sinoite (disilicon dinitride oxide), Cu-for-Si substitution, most favourable atomic arrangement for each defect charge by DD-r²SCAN (remark: not checked against measurements) => relaxation volume (charge -2, Fermi level at the valence band top) 13.8 Å³, relaxation volume (charge -2, Fermi level at the conduction band bottom) -6.4 Å³
amorphous multicomponent oxide with In, Ga and Zn cations in a mole ratio of 1:1:2, Ga atom (bonded to 4 O at 1.81 to 1.92 Å), defect-free, melt-quenched sample 4 by HSE06 on r²SCAN geometries (remark: such values missed their lab check; a learned potential made the glass) => quadrupole coupling C_Q of ⁷¹Ga 27.7 MHz
single Cu adatom at a B-type step on Cu(111) with Ag in every other edge site by r²SCAN+rVV10 (remark: the adatom is metastable, as it's lower once it enters or rearranges the surface; the added element's arrangement is assumed) => energy at the step's foot relative to the terrace -0.626 eV
glassy Ta2O5, reaction Ta-O + H2O → Ta-OH + H-O of one molecule with one Ta-O bond, one bond chosen for product stability, 1.92 Å long, coordination 6 O at the attacked Ta and 2 Ta at the leaving O, angle at that O 143° by rev-vdW-DF2 on r²SCAN+rVV10 geometries (remark: barely checked against measurements; a learned potential made the glass; other bonds change too; probably about 0.2 eV too low, to judge by coupled cluster on molecules; the search is unsure in glasses with a metal; includes the molecule's move from another atom, where it may react more easily; the attacked bond doesn't fully break) => activation barrier (from the molecule's lowest state beside the bond) 1.26 eV
gas-phase dissociative electron attachment e⁻ + PhCOOH → Ph⁻ + HOCO, parent molecule: benzoic acid by B2GP-PLYP-D3(BJ)//ωB97X-D3(BJ) (remark: not checked against measurements) => thermochemical threshold energy at 0 K 3.56 eV
gas-phase dissociation GaH2Ph⁻ → GaHPh + H⁻ by ωB97M-V//ωB97X-D3(BJ) (remark: not checked against measurements) => dissociation energy at 0 K 3.05 eV
acid dissociation [Pb(HO2)(H2O)5]⁺ ⇌ [Pb(HO2)(OH)(H2O)2] + 2 H2O + H⁺ in water, ligand, in any protonation state: peroxide by PBE0-D3(BJ)/SMD//B3LYP-D4 with 12 explicit outer waters (remark: the same calculation in ωB97M-V/SMD missed its lab check; the method's mean absolute error on like measurements is 2.2 log units) => pKa at 25 °C 4.9
nickel monoaluminide (Pm-3m), interstitial N by LAK + defect scattering theory (remark: not checked against measurements) => residual resistivity in the dilute limit 12.9 μΩ cm per at.%
polar orthorhombic (space group No. 29) ZrO2 with Y on 6.25% of cation sites, compensating V_O on 1.56% and uncompensated V_O on 1.56% of O sites, zero external stress, single Zr30Y2O62 SQS cell, lowest-lying free (unconstrained) switching path found, 32-f.u. cell by DFT-r2SCAN (remark: not checked against measurements; a path that begins at a vacancy wasn't tried) => switching barrier 33.6 meV per formula unit
the reaction Al(N(CH3)2)(CH3)2* → Al(CH3)2* + N(CH3)2* on Al-terminated γ-TiAl(110) by rev-vdW-DF2 (remark: further bonds break past the saddle) => Al-N distance in the transition state (breaking bond) 3.24 Å, magnitude of the transition state's imaginary frequency (rigid slab) 87 cm-1, net Bader charge on the adsorbate in the transition state -1.38 e, zero-point correction to the forward barrier -0.06 eV
baddeleyite-type hafnium(IV) oxide, Mn-for-Hf substitution, charge +2, spin 5/2, about C1 symmetry, nucleus: O with 1 Mn at 2.01 Å and 3 Hf at 2.21 to 2.58 Å, 2.01 Å from the atom with the most spin by DFT-HSE06 => isotropic ¹⁷O hyperfine coupling a -3.36 MHz, axial ¹⁷O hyperfine coupling b (A∥ = a + 2b) -3.47 MHz, quadrupole coupling eQVzz/h of ¹⁷O -3.04 MHz, field-gradient asymmetry η 0.79, net spin on the atom (in its Voronoi cell) 0.088 electrons, net s spin on the atom (in its PAW sphere) 0.002 electrons
alpha-quartz silicon(IV) oxide (P3_221), interstitial Ir, total magnetic moment 0 μB for q = +3 and 1 μB for q = +2, metastable configuration at q = +2 by HISS (remark: a lower electronic state was found; an unsure charge correction; such values missed their lab check) => vertical emission energy if radiative (electron capture at charge +3) 6.25 eV, vertical photoionization energy (hole release from charge +3) 2.72 eV
m-Hf0.5Zr0.5O2 (space group P21/c) with substitutional Al at 6.25% and Si at 3.12% of cation sites plus charge-compensating vacancies at 1.56% of O sites, fully relaxed, single Zr15Hf14Al2SiO63 SQS by DFT-r2SCAN (remark: not checked against measurements; the polar phase is strongly distorted) => energy relative to the polar Pca21 phase -43.4 meV per formula unit
gas-phase dissociative ionization e⁻ + InMe2(NMe2) → InMe(NMe2)⁺ + CH3 + 2 e⁻ by B2GP-PLYP-D3(BJ)//ωB97X-D3(BJ) (remark: not checked against measurements) => thermochemical threshold energy at 0 K 8.72 eV
interstitial O in amorphous In-Ga oxide (In:Ga = 1:5), at a site where it rests at charge 0 as a peroxide ion, with O bonded to Ga at 1.88 Å, Ga at 1.96 Å, and O bonded to Ga at 1.87 Å by DFT-HSE06 (remark: a learned potential made the glass; not checked against measurements, and a related check on crystals missed; a single hole may be bound too weakly; one site in one model) => effective correlation energy U -0.78 eV
ScNi2Si2 (I4/mmm) by DFT-r2SCAN (remark: not checked against measurements) => squared Drude plasma energy (along a) 19.7 eV², squared Drude plasma energy (along c) 39.2 eV²
(0001)-oriented 4H-SiC with a single OH attached to every outermost silicon atom, surface O atom (bonded to Si, and to Hf of the adsorbate; 0.1 Å above the adsorbate-free surface's top heavy atom) beside reacted Hf(NMe2)4 (turned into C8H25HfN4 (with H from the slab, on O)), at a coverage of 1.02/nm² by r²SCAN+rVV10 (remark: an idealized termination; other products may be lower) => bond length O-Si 1.63 Å, bond length O-Hf (to the adsorbate) 2.15 Å
Mg on Ti's site in amorphous Ti42Si8N50, mean over sites by RPBE on r²SCAN geometries (remark: not checked against measurements; a learned potential made the glass; some hops don't start from their lowest state; sites were chosen for an easy hop of the host's atom) => barrier to hop into a neighbouring Ti vacancy 0.46 eV
gas-phase reaction AlH2(NMe2) → AlH + HNMe2 by PBE0-D3(BJ) (remark: not checked against measurements) => activation enthalpy at 298 K (one step) 265.4 kJ/mol, activation entropy at 298 K and 1 bar (one step) 11 J/(mol K)
RhCl(PF3)2 adsorbed on Rh(111) with a precoverage of 5.7 NH nm⁻², slab area 1.57 × 10⁻¹⁴ cm² per cell by rev-vdW-DF2 (remark: this method missed its lab check on clean surfaces) => adsorption energy (negative if bound) -3.11 eV
wurtzite GaN with Sc on 37.5% of the cation sites, stress-free, one quasi-random Ga30Sc18N48 cell by DFT (LDA) => lattice constant a 3.285 Å, lattice constant c 5.139 Å
tantalum(III) nitride (Fm-3m), C randomly substituted for N, 12.0 defects per 100 lattice sites, i.e. 24% of the N sublattice by r²SCAN on PBEsol geometries (remark: the perfect host distorts too) => density of states at the Fermi level 0.30 states/(eV atom)
N_O defect in a-In-Ga-Zn-O with a cation ratio of In:Ga:Zn = 2:1:1, parent site O, CN = 3: Ga (1.79 Å), Zn (1.93 Å), In (2.08 Å) by DFT-HSE06 (remark: a learned potential made the glass; not checked against measurements, and a related check on crystals missed; one site in one model) => transition level above valence band (+1/-1) 2.03 eV
amorphous In-Ga oxide (In:Ga = 1:1), Ga atom (bonded to 4 O; 3.54 Å from the defect) at an O vacancy holding one H (charge +1; as H on metal; the missing O was bonded to 3 In; nearest metals In at 2.0 Å, In at 2.2 Å, In at 2.5 Å, Ga at 3.4 Å and In at 3.4 Å) by LAK on r²SCAN geometries (remark: such values missed their lab check; a learned potential made the glass) => quadrupole coupling C_Q of ⁷¹Ga 27.5 MHz